Simulation summary

* Pb₂Sn₂Te₃Se in Cm: SOGGA11 me* 0.19 m₀
* Ba₄SiCl₄ in C2/m: HSE06 calculated energy band gap 0.87 eV
* Y₂Pt₃Cu in P6₃/mmc, (101̄0)-oriented surface, 14.1 Å thick film: r2SCAN DOS within ~0.2 eV of EF 0.523 states/eV per atom
* Pd₅Au in C2/m: r2SCAN mean atomic volume 15.3 Å^3/atom
* Cs4Cu2SbBi in Amm2: PBEsol calculated maximum gap around the Fermi energy 1.055 eV, calculated occupied-unoccupied gap 1.055 eV
* BaCaSr₂Cd₄ in Pm: SOGGA11 (remark: doubtful: it includes the strain energy of another functional's geometry) mixing enthalpy with respect to R3m BaSrCd₂ and R3m CaSrCd₂ 9.821 meV per atom
* SrLa₂P in Cm, neutral vacant strontium site (VSr), simulation box of 36 atoms: r2SCAN DOS within ~0.4 eV of EF 1.226 states/eV per atom
* Zr5AlSn3 in P63/mcm, neutral Sn interstitial, 36-atom cell: HSE06 DOS within ~0.4 eV of EF 0.455 states/eV per atom
* delafossite CuGaO₂ in R3̄m, substitutional rhodium on the copper site (RhCu), dopant: Rh, 14.3%: r2SCAN lattice parameter along the a axis 2.959 Å, unit-cell edge length c 17.32 Å, ⟨dNN⟩ (dopant site, 2-fold coordination) 2.021 Å, relative variation of the volume per atom 0.537 %
* PtVMoSe₆, neutral molybdenum-on-selenium antisite defect (Mo_Se) (next to 2 Mo and 1 Pt) in a sheet, simulation box of 27 atoms: HSE06 (remark: doubtful) work function Φ 5.45 eV
* PbCd4Te5 in Imm2, (100) surface, 4.6 Å film: HSE12 (remark: doubtful: it includes the strain energy of another functional's geometry) surface energy 0.18 J/m^2
* Pd3InSn2 in C2/m, Ga substituting for In, 1 in 6: r2SCAN DOS within ~0.4 eV of EF 0.425 states/eV per atom